Computed values

| Formula | System | Functional | Remark | ¹⁷O C_Q [MHz] | Asymmetry parameter η of the electric field gradient tensor |
|---|---|---|---|---|---|
| amorphous In-Ga-Zn oxide (In:Ga:Zn = 3:1:2) | O atom (bonded to 2 In and 1 Ga; 3.89 Å from the defect) at interstitial H (charge -1; as H on metal; nearest metals Zn at 1.8 Å, In at 1.9 Å, Zn at 2.5 Å, In at 2.7 Å and Ga at 3.3 Å) | DFT-r2SCAN | such values missed their lab check; a learned potential made the glass; usually not the lowest form at this charge; includes a lasting rearrangement of the glass | -4.78 | 0.64 |